Computed values

CaAu2GaAl [P4/nmm] / r²SCAN / absorption of a small sphere in water (400 to 700 nm) 23 μm²/μm³ / absorption of a small sphere in water (700 to 1350 nm) 3.5 μm²/μm³